DFT results

gaseous Hf(NMe2)(OiPr), name: (dimethylamido)(isopropoxo)hafnium by ωB97M-V//ωB97X-D3(BJ) (remark: not checked against measurements) → adiabatic electron affinity EA_ad 0.03 eV
Ru(C6H6)(tmm) adsorbed on Ru(0001) precovered with 12.6 O per nm², 1.59 nm² cell, tmm: trimethylenemethane by RPBE//rev-vdW-DF2 (remark: the same calculation in rev-vdW-DF2 missed its lab check on clean surfaces; includes a transfer of charge that depends on the cell, and is probably overstated) → E<sub>ads</sub> (negative if bound) 0.06 eV
aqueous-phase indium–arsenic bond oxidation of In(OH)<sub>2</sub>(H<sub>2</sub>O)-AsH<sub>2</sub> (a model cluster for InAs) with H<sub>2</sub>O<sub>2</sub> as the oxidizing agent and H<sub>3</sub>O⁺ present, multi-step oxidation pathway, 3 extra explicit waters, 1 mol L⁻¹ pre-associated etchant by r2SCAN-D4/SMD//B3LYP-D4 (remark: this method missed its lab check; the vibrations don't confirm a saddle; includes the metal's uptake of water; the metal may hold too few waters) → ΔG(TS4) vs. separated reactants (In–As cleavage, 25 °C) -303.2 kJ mol⁻¹
alpha-quartz SiO2 [P3221], Se on O's site, net spin 1 μB at charge +1 and 0 μB at charge 0 by r²SCAN (remark: such barriers missed their lab check, and real ones can be far lower) → classical barrier for hole capture at charge state 0 (configuration-coordinate diagram) 0.05 eV, nonradiative hole capture barrier in the Marcus approximation, charge state 0 before capture 0.03 eV
Si vacancy close to the interface of a Si<sub>0.5</sub>Ge<sub>0.5</sub> epilayer pseudomorphically strained to Si(001), d<sub>int</sub> = 2.1 Å in Si<sub>0.5</sub>Ge<sub>0.5</sub> (interface #1), 1NN shell: 2 Ge, 2 Si by TASK (remark: one site in one model; a nearby site is lower; a lower state of another sort isn't counted; the same calculation in HSE06 missed its lab check) → effective correlation energy U (negative for negative-U behavior), charge state -1 0.02 eV
W(001)/orthorhombic Hf<sub>0.5</sub>Zr<sub>0.5</sub>O<sub>2</sub>/W(001) stack with 6.0 extra O atoms per nm², O atom (bonded to 2 Hf at 2.02 to 2.17 Å and 1 W at 2.07 Å; 2.5 Å from the defect's centre; 1.9 Å into the orthorhombic Hf0.5Zr0.5O2 from the electrode's outer plane that the polarization points away from) at interstitial O (in the electrode's outer plane that the polarization points away from) in a stack by PBEsol ΔSCF on r2SCAN geometries (remark: atoms' shifts narrowly missed their lab check; one small model of the interface; the stack has a lower, rebuilt form) → defect-induced shift in the O 1s binding energy of the same atom -0.06 eV, O 1s initial-state shift referenced to the same atom without the defect -0.26 eV, final-state contribution to the O 1s core-level shift relative to the same atom without the defect 0.20 eV
InP (indium phosphide), In-site Ir by DD-RSH-CAM → nearest-neighbor Ir-P distance (charge state +2) 2.27 Å, Ir dopant offset from the lattice site at q = +2 0.05 Å, nearest-neighbor Ir-P distance (charge state +1) 2.29 Å, Ir dopant offset from the lattice site at q = +1 0.03 Å, nearest-neighbor Ir-P distance (charge state 0) 2.28 Å, Ir dopant offset from the lattice site at q = 0 0.19 Å
CuLaSb<sub>2</sub> [P4/nmm, #129], crystal structure from r2SCAN by LAK + Boltzmann transport with a constant mean free path (remark: the same calculation in r2SCAN missed its lab check; without dispersion, so weakly bound layers or chains may lie too far apart; the mean Hall coefficient's sign depends on the scattering that is assumed; so anisotropic that a polycrystal's value can lie far from the mean) → weak-field ordinary Hall coefficient at 295 K with the magnetic field along the a axis 11.4 ×10⁻¹⁰ m³/C, weak-field ordinary Hall constant at 295 K for a c-axis field (positive if hole-like) 5.79 ×10⁻¹⁰ m³/C, orientationally averaged weak-field ordinary Hall coefficient at 295 K 9.56 ×10⁻¹⁰ m³/C
gas-phase reaction TiF4 + H2 → TiHF3 + HF by transition-state theory on ωB97M(2)//PBE0-D3(BJ) (remark: not checked against measurements; the saddle lies below the separated products) → log10 k<sub>eff</sub> (s⁻¹) per molecule at 100 Pa co-reactant pressure and 200 °C -15.5, log10 k<sub>eff</sub> (s⁻¹) per molecule at 100 Pa co-reactant pressure and 300 °C -12.0, log10 k<sub>eff</sub> (s⁻¹) per molecule at 100 Pa co-reactant pressure and 400 °C -9.5
a-InGaZnO<sub>4</sub> obtained at a quenching rate of 270 K ps⁻¹, H atom (neighbours Ga at 1.57 Å (which has 3 O); nearest O at 2.66 and 2.68 Å) at an O vacancy holding one H (charge -1; as H on metal; the missing O was bonded to 2 In, 1 Ga and 1 Zn; nearest metals In at 1.9 Å, Ga at 1.9 Å, Zn at 2.0 Å, In at 2.7 Å and Ga at 3.6 Å) by HSE06 on r2SCAN geometries (remark: such values missed their lab check, which had only other elements; a learned potential made the glass; it may ionize in a larger cell; metals trap two of the electrons, and in HSE06 such forms are almost never as stable as charge +1) → NQCC C_Q for ²H 0.072 MHz, quadrupolar asymmetry 0.06
amorphous form of Ga<sub>2</sub>O<sub>3</sub>, O atom (neighbours Ga at 1.84 Å (which has 4 O), Ga at 1.86 Å (4 O), Ga at 1.91 Å (5 O)), non-defective cell, melt-quench realization 1, spectrum broadened by 1 eV, photon energies calibrated using the experimental ZnO peak by r2SCAN with a full core hole (remark: not checked against measurements; a learned potential made the glass) → O K-edge absorption intensity at the top of peak 1 of 2 (as a cross section) 0.98 Mb, peak absorption cross section at the oxygen K edge (2nd peak out of 2) 1.16 Mb
single Fe atom on freestanding 1T-PtS<sub>2</sub> monolayer with one S vacancy in the top S layer by r2SCAN+rVV10 (remark: this method missed its lab check; a lower state that displaces an atom of the sheet isn't counted) → E<sub>b</sub> at the lowest-energy site, relative to the free atom (positive = bound) 4.24 eV, most favorable site energy measured from bulk iron 0.65 eV, lowest-energy-site energy with respect to an adatom on the pristine monolayer -1.84 eV
monoclinic zirconia [P2<sub>1</sub>/c, #14], defect pair of a H interstitial defect and O-site N, -1 charge state, spin-1/2, at the O site with 3 Zr neighbors at an average distance of 2.09 Å, near-C1 symmetry by PBEsol on HSE06 geometries (remark: this charge is never the stable one) → combined contribution of all hydrogen atoms to the net spin magnetisation 0.01 electrons, combined contribution of all nitrogen atoms to the net spin magnetisation 0.00 electrons, combined contribution of all oxygen atoms to the net spin magnetisation 0.31 electrons, combined contribution of all zirconium atoms to the net spin magnetisation 0.68 electrons
P-doped silica glass (PSG, atomic P/Si = 1/8, Si<sub>32</sub>P<sub>4</sub>O<sub>74</sub> supercell), reaction Si-O + H2O → Si-OH + H-O of one molecule with one Si-O bond, scission of a representative 1.6 Å bond, with 4 O around the attacked silicon and 2 Si subtending 161° at the leaving oxygen by r2SCAN+rVV10 (remark: this method missed its lab check on reaction energies; the glass is a bond-switching model) → E(product) − E(empty glass) − E(free molecule) 0.48 eV
CoSi<sub>2</sub> (cobalt disilicide), (3 7 5) slab, unreconstructed fluorite lattice, miscut from (111), terraces capped by a whole Si-Co-Si triple layer, energetically preferred edge in PBEsol with chemical potentials halfway between their limits, 5-coordinate Si as the most undercoordinated atom, 1 additional Si atom per repeat compared with the bulk and terraces by r2SCAN+rVV10 on rescaled PBEsol geometries (remark: not checked against measurements) → specific surface energy (chemical potentials midway between the pure elements' limits) 2.2 J/m2
amorphous HfO<sub>2</sub> surface bearing 6.7 OH groups per nm², reaction Hf(NMe2)4 → HfC8H24N4(H)* (in which the surface's O-H bond parts, with what it took from the surface in brackets; Hf(NMe2)4 = tetrakis(dimethylamido)hafnium) at a full inhibitor layer of trichloro(propyl)silane (bound by Si(nPr)Cl3 + H* → SiC3H7Cl2* + HCl; 2.5 per nm²), 1.19 nm² surface unit cell, gas-phase pressure of 10 Pa by transition-state theory on HSE06-D3(BJ)//r2SCAN+rVV10 (remark: not checked against measurements; one patch of a glass that a learned potential made; the product can fall back, so it assumes a further step that takes 1 s; with estimated vibrations) → log10 of the site-normalised net rate (s⁻¹) at 150 °C, parallel reactions not considered -16.0, log10 of the site-normalised net rate (s⁻¹) at 250 °C, parallel reactions not considered -16.9, log10 of the site-normalised net rate (s⁻¹) at 350 °C, parallel reactions not considered -17.5
N on O's site in amorphous In-Zn oxide (In:Zn = 1:3), mean over sites by HSE06 (remark: a learned potential made the glass; not checked against measurements, and a related check on crystals missed) → (+1/-1) charge transition level above the VBM 1.43 eV
Si at the Σ13(431)[-111] symmetric tilt GB in bcc Mo, dopant on Mo site, 0.99 dopant atoms/nm² by r2SCAN + Landauer transport (remark: this method missed its lab check on pure metals' clean boundaries; may not be converged) → additional specific resistance due to the solute 0.077 fΩ m², specific resistance 0.888 fΩ m², mean electron reflection probability 51.3 %, area-normalized Landauer conductance 0.5777 ×10¹⁵ S/m²
amorphous In-Ga-Zn oxide (In:Ga:Zn = 5:1:6), In atom (neighbours O at 2.08, 2.13, 2.16 and 2.20 Å; H at 1.85 Å; nearest metal Zn at 2.81 Å; 1.85 Å from the defect) at interstitial H (charge -1; as H on metal; nearest metals In at 1.9 Å, Zn at 1.9 Å, Zn at 3.0 Å, In at 3.1 Å and In at 3.3 Å) by HSE06 on r2SCAN geometries (remark: such values missed their lab check, which had only other elements; a learned potential made the glass; usually not the lowest form at this charge) → ¹¹⁵In NMR quadrupolar coupling parameter C_Q -190 MHz, quadrupolar asymmetry 0.44
CHOH adsorbed on Si-terminated MnP-type RhSi(011) (axes b < a < c) by rev-vdW-DF2 (remark: this method missed its lab check) → E<sub>form</sub> (ref. CH<sub>4</sub>(g), H<sub>2</sub>O(g), H<sub>2</sub>(g)) 1.52 eV
oxygen vacancy in amorphous In–Ga–Zn–O (In:Ga:Zn = 1:1:4), N = 156 atoms, sample 2 by DD-PBE0 (remark: a learned potential made the glass; not checked against measurements; corrected for the glass's own relaxation) → activation energy for long-range migration out of the deepest trap site, charge +2 1.61 eV
cassiterite (tin dioxide), defect pair of a missing O atom and O-site N, charge +2, spin 1/2, about C2v symmetry, nucleus: O with 3 Sn at 2.04 to 2.11 Å, 2.85 Å from the atom with the most spin, mean of 4 alike by HSE06 → smallest-magnitude principal value of the ¹⁷O hyperfine tensor 1.27 MHz, ¹⁷O A-tensor eigenvalue of intermediate magnitude 2.26 MHz, ¹⁷O A-tensor eigenvalue of largest magnitude -8.35 MHz, core contribution to the ¹⁷O Fermi contact term 2.10 MHz
a 4-atom Rh cluster on bare wurtzite ZnO(10-10) by r2SCAN+rVV10 (remark: this method missed its lab check; reactions weren't searched for, so a lower one may exist) → energy difference E(surface bonds broken) − E(lowest intact form) -0.02 eV
MoN [Pnma], interstitial Ru by RPBE on r2SCAN geometries (remark: not checked against measurements; the perfect host can distort, which makes this less sure) → dissolution energy of Ru, referenced to bulk Ru 6.62 eV
the gas-phase dissociative ionization e⁻ + TiF3(NH3) → TiF2(NH3) + F⁺ + 2 e⁻ by PBE0-D3(BJ)//ωB97X-D3(BJ) (remark: not checked against measurements) → thermochemical threshold at 0 K 23.39 eV
IrCl3 + SiH4 → Ir(SiH3)Cl2 + HCl (silylation, gas phase) by CCSD(T)//ωB97X-D3(BJ) (remark: not checked against measurements; a large T1 diagnostic; strong spin-orbit coupling is left out) → enthalpy change from reactants to products at 298 K -88.9 kJ mol⁻¹
the aqueous cleavage of the Si-N bond of Si(NH2)3-N(CH3)SiH3 (a cluster model of SiCN) by water (helped by H3PO4), 3 further explicit waters, etchant at 1 mol/L, associative path by PBE0-D3(BJ)/SMD//B3LYP-D4 (remark: this method missed its lab check; probably overstates the barrier, as another protonated group would leave first; rough, as its top isn't a saddle; B3LYP-D4 and ωB97M-V disagree, so the saddle may be misplaced; ωB97M-V's Si-N barriers are far below those from measured etch rates) → Δ‡G at 25 °C (greatest increase from the reactants or any preceding local minimum) 72.1 kJ mol⁻¹, lg(k/s⁻¹) per bond from Eyring theory at 25 °C and c(etchant) = 1 mol/L 0.2
TiN(111), with a full layer of O in the places of the next N, and H on one O in three, N atom (in a molecule with no bond to the surface; bonded to H and 3 C; donating an H bond to O) of intact adsorbed NMe3, coverage 1.08 per nm² by PBEsol ΔSCF on r2SCAN+rVV10 geometries (remark: its lab check passed, but had no case like this; an idealized termination; the hole is probably overscreened in this small cell; a charge-transfer final state, so the main line may lie higher) → Fermi-referenced N 1s XPS binding energy calibrated to a single measured peak 402.67 eV, N 1s CLS relative to the substrate component 5.24 eV
gas-phase silylation reaction Al(C<sub>2</sub>H<sub>5</sub>)<sub>3</sub> + SiH<sub>4</sub> → Al(C<sub>2</sub>H<sub>5</sub>)<sub>2</sub>(SiH<sub>3</sub>) + C<sub>2</sub>H<sub>6</sub> by ωB97X-D3(BJ) → newly formed Al–Si bond distance in product 1 2.45 Å, Mayer's bond order for the new aluminum-silicon bond in the first-listed product 0.93, q<sub>Hirshfeld</sub>(Al) in product 1 0.49 e, newly formed H–C bond distance in product 2 1.10 Å, Mayer bond order of the new H-C bond in the second product 0.98
amorphous InGaZnO_x (In/Ga/Zn molar ratio 2/2/1), O atom (bonded to 2 In and 1 Ga; 3.25 Å from the defect) at interstitial H (charge +1; as a hydroxyl; nearest metals Ga at 2.3 Å, Ga at 2.4 Å, Ga at 2.6 Å, Zn at 2.7 Å and In at 2.7 Å) by r²SCAN (remark: not checked against measurements; a learned potential made the glass; without the cell's charged background, about 0.2 eV higher per unit of positive charge; with the core hole its sign may differ) → O 1s BE shift (initial state only) vs. mean O BE of the defect-free film -0.57 eV, initial-state O 1s core-level binding energy shift relative to the same atom in the defect-free structure -0.07 eV
zinc blende GaN co-doped with 8.33% Ca and 8.33% Zr on the cation sites, zero stress, one Ga<sub>40</sub>Ca<sub>4</sub>Zr<sub>4</sub>N<sub>48</sub> special quasirandom structure (SQS) by PBEsol (remark: not checked against measurements) → a-axis length 4.595 Å
Cl_Ni substitutional defect at the NiAl(110)/Ru(0001) coincidence-lattice interface, areal solute density 1/0.93 nm⁻², commensurate 8:15 surface cells, θ = 30°, ε(Ru) = -0.2%, -2.2% by r²SCAN (remark: this method missed its lab check; an idealized interface, with no sites tried inside the Ru; the conductor would break within itself first) → effect of solute on work of separation, per solute atom, Rice-Wang (positive = cohesion-enhancing, negative = embrittling), NiAl-side fracture surface carrying the solute -3.15 eV, change in interfacial work of separation ΔW<sub>sep</sub> per area, solute on the NiAl side after fracture -0.54 J/m2